Calculated properties

- diamond cubic Si, Ga_{Si}–Cr_{i}, charge 0, spin 5/2, about C3v symmetry, nucleus: Cr with 9 Si at 2.50 to 2.76 Å and 1 Ga at 2.51 Å, part of the defect and with the most spin: PBEsol on HSE06 geometries net spin on the atom (in its Voronoi cell) 3.260 electrons
- gas-phase dissociation Mo(CO)5(thf) → Mo(CO)4(thf) + CO, thf: tetrahydrofuran: r2SCAN-D4//ωB97X-D3(BJ) (remark: not checked against measurements) bond dissociation energy at 0 K 1.58 eV
- the aqueous cleavage of the Si-N bond of Si(CH2SiH3)(OH)2-NHSiH3 (a cluster model of SiCN) by water (helped by NH3), 3 further explicit waters, etchant at 1 mol/L, associative path: PBE0-D3(BJ)/SMD//B3LYP-D4 (remark: this method missed its lab check; ωB97M-V's Si-N barriers are far below those from measured etch rates) Gibbs energy barrier at 25 °C (largest rise from the reactants or any minimum reached first) 67.8 kJ/mol, log10 of the Eyring rate per bond in s⁻¹ (25 °C, 1 mol/L of etchant) 0.9
- adsorbate-free Pt(111), surface Pt atom (bonded to 9 Pt, and to Cl and Ta of the adsorbate; 0.2 Å above the adsorbate-free surface's top heavy atom) beside the adsorbed product of the step TaCl5 → TaCl4* + Cl*, surface coverage 0.94 nm⁻²: RPBE ΔSCF on r2SCAN+rVV10 geometries (remark: its lab check passed, but had no case like this; the program warned about the relaxation's electronic state; the product may have lower forms) core-level Pt 4f7/2 binding energy (from the Fermi level, calibrated to one measured line) 71.11 eV, core-level Pt 4f7/2 binding-energy shift (relative to the substrate's own line) 0.05 eV
- F-covered Ge(110) with one adatom bound to each topmost Ge, etch step (*Ge)(*GeF)GeF2 + H2O(g) → (*Ge)GeF2(OH) + *GeHF (H2O breaking the Ge-Ge chain bond; once the site has reacted with 1 F2), lateral cell size: 1.36 nm²: r2SCAN+rVV10 (remark: this method missed its lab check on barriers) activation barrier (from the adsorbed state) 0.99 eV, transition-state energy (relative to the separated reactants) 0.20 eV, reverse barrier 0.76 eV
- surface reaction O2(ad) → 2 O(ad) on Ir(211) with coadsorbed cyclopentadienyl at 1.6 nm⁻², periodic surface cell of 1.82 square nanometres: rev-vdW-DF2 (remark: not checked against measurements) reaction energy (each species adsorbed separately) -2.61 eV
- V_O near the a-Hf0.5Zr0.5O2/a-SiO2 interface, a-Hf0.5Zr0.5O2 side of interface 1, d = 1.2 Å: TASK (remark: one site in one model; shallow levels aren't counted; a nearby site is lower; a lower state of another sort isn't counted; a lower structure may be missing) stable charge with the Fermi level at the VBM of amorphous Hf0.5Zr0.5O2 2 e, stable charge with the Fermi level at the CBM of amorphous Hf0.5Zr0.5O2 0.00 e
- the Σ9 (114)[1-10] symmetric tilt grain boundary in fcc Cu, pulled along its normal at 0 K with the lateral lattice held, 54-site bicrystal 2.5 Å across at its narrowest with boundaries 12 Å apart, 450 eV cutoff: RPBE (remark: not checked against measurements; a lower structure of the boundary may exist; the cell's two boundaries interact) last normal stress before it first gives way 7.3 GPa
- zircon-type HfSiO4, point defect Ru_{Si}: DD-RSH-CAM (remark: less sure for a partly filled d or f shell; the carriers may be the host's own; a charge may not be stable) transition level above valence band (+3/+2) 0.75 eV, transition level below conduction band (+3/+2) 8.14 eV
- interstitial H in non-crystalline In-Ti oxide of metal ratio In:Ti = 5:1, number of atoms: 155, sample index: 4: DD-PBE0 + transition-state theory with r2SCAN prefactors (remark: a learned potential made the glass; the activation energy is too high, to judge by measurements on In-Ga-Zn oxides) activation energy of the defect's diffusivity (charge +1, 100 to 400 °C) 1.00 eV, log10 of the diffusivity's Arrhenius prefactor in cm²/s (charge +1, 100 to 400 °C) -1.5
- α-cristobalite SiO2(101) with 4.9 single silanols per nm², those unreacted O-H bonds that were held in place (5 per cell) around the step Hf-O-H* + SiH3(NiPr2) → Hf-O-SiH3* + HNiPr2 (earlier: HfCl4 binds at O-H and loses Cl as HCl, then H2O replaces the grafted group's Cl with OH, releasing HCl (three times)), 1.6 nm² cell: finite-field PBEsol (remark: not checked against measurements; each bond is taken as a local mode) summed infrared intensity of their stretches (before the step, field normal to the surface) 256 km/mol
- α-Al2O3 in R-3c, Mg_{Al}–Zr_{Al}, charge +1, spin 1/2, about C1 symmetry, nucleus: Zr with 6 O at 1.98 to 2.18 Å, part of the defect, 4.33 Å from the atom with the most spin: PBEsol on HSE06 geometries (remark: the isotropic part lacks core polarization) axial ⁹¹Zr hyperfine coupling b (A∥ = a + 2b) -0.97 MHz
- the reactant complex of the gas-phase abstraction Al(CH3CH(CH3)O)(CH3)2 + Cl → Al(CH3CH(CH3)O)(CH2)(CH3) + HCl, doublet: r2SCAN-D4//ωB97X-D3(BJ) (remark: not checked against measurements) enthalpy at 298 K relative to the separated reactants -217.7 kJ/mol
- Al-O bond breaking by aqueous HF/H3O⁺ etchant in the Al(OH)2(H2O)-OSi(OH)3 cluster model of Al silicate, 3 extra explicit H2O, [preassociated etchant] = 1 M, via initial coordination of the entering group to the metal: ωB97M-V/C-PCM//B3LYP-D4 (remark: this method missed its lab check; includes the metal's uptake of water; the metal may hold too few waters; forms with a further bridge, which can be much lower, were left out) Gibbs energy of the product complex relative to the separated reactants (25 °C) -89.8 kJ/mol
- phosphorus-doped oxide (PSG) with 1 P per 8 Si (Si32P4O74 cell), reaction P=O + H2 → P(H)-OH of one molecule with one P=O bond, one typical site, bond length 1.45 Å, first shell of attacked P: O at 1.45, 1.57, 1.57, 1.58 Å, first shell of double-bonded O: 1 P: PBE0-D3(BJ) on r2SCAN+rVV10 geometries (remark: the glass is a bond-switching model) calculated gap of the cell at Γ (before the molecule comes) 7.93 eV, calculated gap of the cell at Γ (with the molecule beside it, before it reacts) 7.99 eV, calculated gap of the cell at Γ (at the transition state) 6.52 eV, calculated gap of the cell at Γ (in the product) 7.75 eV
- ferroelectric orthorhombic HfO2, Ti_{Hf}–H_{i}, most favourable atomic arrangement for each defect charge: DFT-r2SCAN (remark: not checked against measurements) lowest principal value of the elastic dipole (positive if it expands the crystal) (charge +1, Fermi level at the valence band top) -10.0 eV, middle principal value of the elastic dipole (positive if it expands the crystal) (charge +1, Fermi level at the valence band top) -1.9 eV, highest principal value of the elastic dipole (positive if it expands the crystal) (charge +1, Fermi level at the valence band top) -1.0 eV
- solid-state Pb(C4H10NS)2 (C4H10NS ≡ CN(C)CC[S-] in SMILES), crystallizing as discrete molecules in P212121, with Z = 4 for the primitive cell: rev-vdW-DF2 (remark: this method missed its lab check on differences between like compounds; melting and decomposition are ignored; this method overstates metal-organics' vapor pressures, on average over tenfold; this functional's sublimation energies depend on the pseudopotentials) log10 of the vapor pressure in Pa (25 °C) -5.4, log10 of the vapor pressure in Pa (125 °C) 0.1, log10 of the vapor pressure in Pa (175 °C) 1.9, log10 of the vapor pressure in Pa (225 °C) 3.3, sublimation temperature at a vapor pressure of 1 Torr 456 K
- amorphous In-Zn mixed oxide with a molar In-to-Zn ratio of 1:2, O atom (bonded to 2 In and 2 Zn at 1.89 to 2.15 Å), no defects, quench #7: LAK on r2SCAN geometries (remark: such values missed their lab check; a learned potential made the glass) quadrupole coupling C_Q of ¹⁷O -1.66 MHz
- clean GaAs(111)B-2×2, reaction HCl(g) → Cl* + H* (dissociative adsorption) at two atoms of one trimer (bare As and bare As), 1.66 nm² cell: RPBE//r2SCAN+rVV10 (remark: r2SCAN+rVV10 missed its lab check on barriers; a lower path may exist) activation barrier (from the adsorbed state) 1.32 eV, transition-state energy (relative to the separated reactants) 1.26 eV, reverse barrier 0.04 eV
- amorphous Si3N4 substrate covered with NH2 at 4.3 per nm² and NH at 4.3 per nm², etch step (*N)2(*NH)Si(NH2) + HF(g) + NH3(g) → (*N)2(*NH)SiF + NH3(g) + NH3(g) (HF replacing NH2, with NH3 as the proton's relay), surface Si with pre-reaction bonds to N of 1.71, 1.71, 1.81 and 1.85 Å, of which the 1.71 Å one breaks, lateral cell area 1.16 nm²: r2SCAN+rVV10 (remark: this method missed its lab check on barriers; a proton is already shared or passed in the adsorbed state; its edge-sharing tetrahedra may be unusually reactive; one patch of a glass that a learned potential made; one site of one small amorphous model; the surface is metastable, as it has a lower form) activation barrier (from the adsorbed state) 1.11 eV
- Ru(0001)-p(2×2)-O (θ = 1/4, hcp sites), surface Ru atom (bonded to 9 Ru, and to Cl of the adsorbate; 1.2 Å below the adsorbate-free surface's top heavy atom; one of 3 alike) beside reacted SiMeCl3 (split into CH3ClSi (on O and Ru) and 2 × Cl (on Ru)), surface coverage 0.99 nm⁻²: r2SCAN on r2SCAN+rVV10 geometries (remark: other products may be lower) Bader charge of Ru (ground state) 0.12 e, Bader charge of Ru (with the core hole, counting its charge) -0.18 e, range of the initial-state Ru 3d5/2 shifts over the like atoms (highest less lowest) 0.16 eV
- orthorhombic HfSi2 in Cmcm, freestanding (001) thin film (t = 0.55 nm), 3-layer slab at 300 K, current in the [1-10] direction: RPBE on rescaled r2SCAN geometries (remark: not checked against measurements) ballistic conductance per width 4.07 G₀/nm, ballistic conductance per cross-sectional area 0.572 ×10¹⁵ S/m², ratio to the bulk's ballistic conductance per area 2.29, ratio to the bulk's conductivity (at the same constant relaxation time) 2.93
- gas-phase ligand-exchange reaction Al(C2H5)2(CH3) + Zn(C2H5)2 → Al(C2H5)3 + Zn(C2H5)(CH3): ωB97X-D3(BJ) Al-C distance (new bond in the first product) 1.96 Å, Al-C Mayer bond order (new bond in the first product) 1.03, Hirshfeld charge on the Al in the first product 0.57 e, Zn-C distance (new bond in the second product) 1.94 Å, Zn-C Mayer bond order (new bond in the second product) 1.01, Hirshfeld charge on the Zn in the second product 0.48 e
- ZnO(0001) (wurtzite, hydroxylated, 5.6 bridging OH/nm²), surface Zn atom (bonded to 4 O; 1.3 Å below the adsorbate-free surface's top heavy atom; one of 3 alike) beside the adsorbed product of the step O-H* + InEt3 → O-InEt2* + C2H6, surface coverage 0.92 nm⁻²: PBEsol ΔSCF on r2SCAN+rVV10 geometries (remark: its lab check passed, but had no case like this; the slab has an unscreened polarization field; the slab's own field lowers the top's lines by roughly 0.2 eV against the substrate's; its calibration, in a metal, may not carry over; the product may have lower forms) core-level Zn 2p3/2 binding energy (from the vacuum level of the adsorbate-free surface, calibrated to one measured line) 1024.57 eV
- β-Ga2O3 in C2/m, F on O's site next to Li on Ga's site, charge 0, spin 1/2, on the Ga site with 4 O at a mean 1.84 Å and the O site with 3 Ga at a mean 1.91 Å, about C1 symmetry, nucleus: O with 2 Ga at 1.89 to 2.02 Å and 1 Li at 1.95 Å, with the most spin: DD-PBE0 on HSE06 geometries isotropic ¹⁷O hyperfine coupling a -59.7 MHz, axial ¹⁷O hyperfine coupling b (A∥ = a + 2b) -129 MHz, quadrupole coupling eQVzz/h of ¹⁷O -12.9 MHz, net spin on the atom (in its Voronoi cell) 0.849 electrons
- NbN in P-6m2, Ga migration by the vacancy mechanism, on Nb's site, paired with a vacancy of Nb, rich limits set by the pure elements or spontaneous vacancies, ignoring other compounds: optB86b-vdW on r2SCAN geometries (remark: the same calculation in r2SCAN missed its lab check; diffusion in real samples may be far faster) activation energy of diffusion with equilibrium vacancies (Nb-rich) 6.03 eV, activation energy of diffusion with equilibrium vacancies (N-rich) 3.36 eV
- cubic C in Fd-3m, gallium replacing carbon at the intrinsic stacking fault on the (111) plane, net charge 0, dopant plus its carrier, as at high doping levels: r2SCAN (VASP) (remark: not checked against measurements) segregation energy (on the site nearest the fault plane, negative if bound) -0.673 eV
- amorphous In-Ga oxide (In:Ga = 1:1), In atom (neighbours O at 2.05, 2.10, 2.14 and 2.35 Å; H at 1.80 Å; nearest metal Ga at 3.15 Å; 1.8 Å from the defect) at interstitial H (charge -1; as H on metal; nearest metals In at 1.8 Å, In at 2.0 Å, Ga at 3.1 Å, Ga at 3.5 Å and Ga at 3.7 Å): HSE06 ΔSCF on r2SCAN geometries (remark: not checked against measurements; a learned potential made the glass; usually not the lowest form at this charge; without the cell's charged background, about 0.2 eV higher per unit of positive charge) core-level In 3d binding-energy shift (relative to its element's mean in the defect-free film) 0.01 eV
- cubic AlOs in Pm-3m, point defect Zr_{Os}, rich limits from the elemental reference phases or the onset of spontaneous vacancy formation, neglecting secondary compound phases: DFT-r2SCAN (remark: not checked against measurements) solution energy (Os-rich, Zr from bulk Zr) 0.22 eV, solution energy (Al-rich, Zr from bulk Zr) -0.66 eV
- interstitial Ti in amorphous AlN, for q = 0, averaged over cells with only the lowest-energy site of each counted: DFT-r2SCAN (remark: a learned potential made the glass) Bader charge of Ti 1.43 e, net spin moment 1.3 μB
- InGaZnO4 (R3m) with Sb on 25% of the Zn sites (3.1×10²¹ cm⁻³), crystal with Ga and Zn in separate layers, periodic array of neutral dopants, at the undoped r2SCAN lattice, site symmetry 1, no spin-orbit coupling: LAK on r2SCAN geometries (remark: not checked against measurements; the host is distorted throughout the cell; another form is close in energy, and other methods may prefer it; one dopant per cell can't show mixed charge states) number of free electrons per dopant 1
- aqueous OH⁻ attack on the Si-H bond of the silicon native oxide model cluster Si(OSiH3)2(SiH3)-H in the presence of N(CH3)4⁺, 3 extra explicit H2O, [preassociated etchant] = 1 M, associative alternative to the lowest-energy path found: PBE0-D3(BJ)/SMD//B3LYP-D4 (remark: this method missed its lab check) Gibbs energy barrier at 25 °C (largest rise from the reactants or any minimum reached first) 35.0 kJ/mol